Simulation summary

Crystal	Symmetry	System	experiment	Functional	Calculated band-gap energy [eV]
KNaIn2I2Br2	P2/m	-	-	DD-r2SCANH	4.06
chalcopyrite silver gallium telluride	-	-2.25% uniaxial strain along [110]	unstrained AgGaTe2 (chalcopyrite, I-42d): band gap 1.32 eV (298 K, direct)	HSE06 hybrid DFT	1.23
ScInS2	P6_3/mmc	-3% biaxial strain in the (0001) plane	-	DFT (PBEsol)	0.21
Ca2Y2AgAuTe6	Amm2	+2% biaxial strain in the (001) plane, other dimensions held	-	HSE06 hybrid DFT	1.42